According to LDA, tetragonal (P42/nmc) ZrO2 with La on 12.5% of the cation sites and Ta on 12.5% of the cation sites (stress-free, one quasi-random Zr24La4Ta4O64 cell) (remark: the same calculation in r2SCAN+rVV10 missed its lab check; the tetragonal cell is distorted, and is tetragonal only on average) has an average clamped static dielectric constant of 35.0, a smallest principal component of the clamped static dielectric tensor of 27.1, a middle principal static relative permittivity at fixed strain of 37.6 and a highest principal component of the static clamped-strain permittivity of 40.2.
According to LDA, the tetragonal (P42/nmc) phase of ZrO2 doped with Er on 6.25% of cation sites, with 1.56% of the O sites vacant for charge compensation (+2% biaxial strain relative to the polar phase's (111) plane, lowest-energy orientation for this phase, one Zr30Er2O63 SQS cell) (remark: the same calculation in r2SCAN+rVV10 missed its lab check; the tetragonal cell is distorted, and is tetragonal only on average) has an average clamped static dielectric constant of 34.2, a clamped out-of-plane static dielectric constant, with the fourfold axis tilted about 55° from the normal of 26.3, a smallest principal component of the clamped static dielectric tensor of 21.5, a middle principal static relative permittivity at fixed strain of 32.7 and a highest principal component of the static clamped-strain permittivity of 48.4.